First-principles data

| compound | space group | system | functional | remark | result |
|---|---|---|---|---|---|
| ordered In0.4Al0.6P0.2As0.8(010) | Imm2 | 6.2 Å thick layer | DFT-PBEsol | - | average distance from each atom to its closest neighbor 2.479 Å; geometric slab thickness excluding atomic radii 4.744 Å; minimum nearest-neighbour distance 2.381 Å |
| ordered Ge1.5Si1.5N4 | Pm | point defect V_Ge (q = 0) (site 3 of 3), 28-atom supercell | DFT-PBEsol | - | mean outward relaxation of the nearest neighbours around the defect 0.016 Å; largest displacement magnitude among host-lattice atoms 0.164 Å |
| AgAl(11-20) | P-6m2 | 4.5 Å thick layer | PBE+D3(BJ) | doubtful | density of electronic states g(E) within roughly 0.2 eV on either side of the Fermi level 0.531 states/eV per atom |
| GaAl4As5 | Imm2 | - | PET-OMat-S+D3(BJ) (machine-learned potential) | - | E_f -0.39 eV per atom |